Computed values

With r2SCAN+rVV10, we obtain for Pu2CeTl3S6 [C2/m] an electron effective mass along b of 4.1 m₀, an electron effective mass at 2° from the a axis of 5.1 m₀ and an electron effective mass me* at 2° from the (001) normal of 23 m₀.
With r2SCAN+U+rVV10, we obtain for MnCaK2Br6 [R-3] a formation energy per atom of -1.9 eV/atom.
Calculations on Pd2Y3 [R-3] with r2SCAN yield a (ρλ)_max (worst transport axis) of 31.0 ×10⁻¹⁶ Ω m².
With r2SCAN+rVV10, we obtain for InKCsCl3 [C2/m] a formation energy per atom of -1.8 eV/atom.
Calculations on IrNi5Co6 [Cmmm] with r2SCAN yield a first-neighbor distance r(Ni–Ni) of 2.40 angstrom, a first-neighbor distance r(Co–Co) of 2.44 angstrom, a NN Co–Ni separation of 2.45 angstrom and a NN Ni–Ir separation of 2.51 angstrom.
Calculations on GaVTi6 [Amm2] with r2SCAN yield a d ln μ/d ln V of the magnetic moment μ of 1.46 and a hydrostatic bulk modulus of 109 GPa.
Calculations on CeSrRb2O4 [P2/m] with r2SCAN yield a calculated lowest direct bandgap of 2.45 eV.
With r2SCAN shifted to the HSE06 gap+SOC, we obtain for BiSb3Te6 [P21/m] a long-wavelength refractive index of 5.24, a high-frequency dielectric constant ε∞ of 27.5, a refractive index n (λ = 589 nm) of 4.74, a long-wavelength birefringence of 1.203, a birefringence at 589 nm of 0.340 and an absorption threshold for vertical transitions at α = 1 μm⁻¹ of 0.44 eV.